DFT results

* Ag1 Pd1 Pt1 Zn1 in P4mm, tetragonal: r2SCAN plasma frequency 7.12 eV, rms Fermi velocity 10.2 ×10⁵ m/s, resistivity times mean free path 10.3 ×10⁻¹⁶ Ω m², lowest plasma frequency 7.00 eV, highest plasma frequency 7.35 eV, resistivity times mean free path along best axis 10.2 ×10⁻¹⁶ Ω m²
* Fe1 Ni2 Zn1 in Cmmm, orthorhombic: HSE06 calculated band gap 0.0 eV